Simulation summary

When LiNbO3 (LN) (R3c) (LiNbO3-type, uniaxial compression along [0001], other stress components relaxed) is calculated with DFT (PBEsol) (remark: past the first instability in r2SCAN), the compressive load per unit instantaneous area at 16% axial shortening is 32.1 GPa.